First-principles data

## Al
GGA-PBEsol results
ω_max(Γ) of the simulation cell: 324.1 1/cm

## Li2ICl [P4/mmm]
GGA-PBEsol results
ω_max(Γ) of the simulation cell: 422.8 1/cm

## antiperovskite AlLa3N
GGA-PBEsol results
ω_max(Γ) of the simulation cell: 358.2 1/cm
VRH Poisson's ratio: 0.238
polycrystalline P-wave velocity: 4.697 km s⁻¹
shear sound speed (polycrystalline): 2.753 km s⁻¹
Debye temperature ΘD from the average sound velocity: 309.1 K

## MgSrO2 [P4/mmm]
GGA-PBEsol results
ω_max(Γ) of the simulation cell: 481.6 1/cm

## Ca3SrO4 [Pm-3m]
GGA-PBEsol results
ω_max(Γ) of the simulation cell: 398.6 1/cm
mixing energy relative to SrO and CaO in the Fm-3m structure: 41.81 meV per atom

## AlGaP2 [P-4m2]
GGA-PBEsol results
ω_max(Γ) of the simulation cell: 433.8 1/cm
mixing energy relative to AlP and GaP in the F-43m structure: 4.214 meV per atom

## zinc-blende AlP [F-43m]
GGA-PBEsol results
ω_max(Γ) of the simulation cell: 433.9 1/cm

## CsCl-type FeTi
GGA-PBEsol results
ω_max(Γ) of the simulation cell: 314.7 1/cm
VRH Poisson's ratio: 0.290
polycrystalline P-wave velocity: 7.064 km s⁻¹
shear sound speed (polycrystalline): 3.840 km s⁻¹
Debye temperature ΘD from the average sound velocity: 551.8 K
experimental value: Debye temperature 529 K (CsCl type, Mossbauer lattice temperature from 78-295 K slope, bare Fe atom mass assumed, 57Fe Mossbauer recoil-free fraction)

## B1 CaS
GGA-PBEsol results
ω_max(Γ) of the simulation cell: 254.8 1/cm

## RbNa5 [P-3m1]
MACE-MPA-0 (machine-learned potential) results
ω_max(Γ) of the simulation cell: 99.76 1/cm
mixing energy relative to Rb and Na in the Im-3m structure: 31.47 meV per atom